{"compound": "Ag3BiSe4", "space_group": "C2/m", "method": "r2SCAN+rVV10", "volume [Å³ per atom]": 22.7}
{"compound": "Y2VO4(AsO4)", "space_group": "I-4m2", "method": "Boltzmann equation in the hybrid HSE06", "share of the lattice thermal conductivity that is tunnelling between modes at 300 K by the Boltzmann equation in HSE06 [%]": 4.84, "ratio of the best direction's lattice thermal conductivity to the worst's at 300 K by the Boltzmann equation in HSE06": 1.43, "lattice thermal conductivity in its worst direction at 300 K by the Boltzmann equation in HSE06 [W/(m K)]": 7.75, "mean width of the phonons, as a share of their frequency, at 300 K by the Boltzmann equation in HSE06 [%]": 1.60, "mean lattice thermal conductivity in HSE06 at 300 K [W/(m K)]": 8.85}
{"compound": "V2B(112) slab", "space_group": "I4/m", "method": "r2SCAN", "work function [eV]": 3.31}
{"compound": "NbNiSi", "space_group": "Pnma", "method": "r2SCAN", "computed band gap [eV]": 0.00}
{"compound": "NbNiAs", "space_group": "Pnma", "method": "r2SCAN", "bulk modulus [GPa]": 201}
{"compound": "BaAgO2", "space_group": "P4/mmm", "system": "(112) surface", "method": "r2SCAN", "work function [eV]": 4.30}
{"compound": "Nb3C2", "space_group": "R-3m", "method": "r2SCAN+rVV10", "net moment [μB per atom]": 0.00}
{"compound": "cementite-type Fe3B(021) slab", "method": "r2SCAN", "work function [eV]": 4.43}
{"compound": "Ba5Si8O21", "space_group": "Cc", "system": "no spin", "method": "r2SCAN", "computed band gap [eV]": 5.21}
{"compound": "CaUPt2Ge2", "space_group": "Imm2", "method": "r2SCAN", "width of the hyperbolic range of photon energy [eV]": 0.00, "chroma C*": 4, "lightness L*": 77, "redness a*": 0.00, "yellowness b*": 4, "share of sunlight that a flat surface absorbs [%]": 47}
{"compound": "WAs2", "space_group": "C2/m", "method": "r2SCAN, for the best-conducting or the mean polarisation", "remark": "above a zero of ε1 at 1.44 eV that is too damped to count", "energy of the lowest plasmon for the best-conducting or the mean polarisation [eV]": 22.11}
{"compound": "Ag2BeSnS4", "space_group": "I-42m", "method": "r2SCAN+rVV10", "density [g/cm³]": 4.70, "energy above competing phases [meV/atom]": 51, "cohesive energy [eV/atom]": 3.76}